Q: What does ωB97M-V//ωB97X-D3(BJ) give for gaseous RuH2(CO) (name: carbonyldihydridoruthenium) (remark: not checked against measurements; a ground state's spin is unsure)?
A: The adiabatic ionization energy (the cation is rearranged) is 7.95 eV.